First-principles data

[TASK] BaB₂O₄ (R3c), ε_[0001] = +2%, uniaxial: calculated band gap = 7.47 eV; vs experiment: unstrained BaB2O4 (β, R3c): band gap = 6.24 eV (single crystal, 298 K, indirect, optical absorption edge)
[PBE0] Ge₂N₂O (Cmc2₁): calculated band gap = 5.24 eV